Calculated properties

## Li6PN (space group R-3m)
r2SCAN+rVV10 results
ΔHf: -0.51 eV/atom

## Sr2MnWO6 (space group P21/c)
GGA-PBE results
ΔHf: -2.46 eV/atom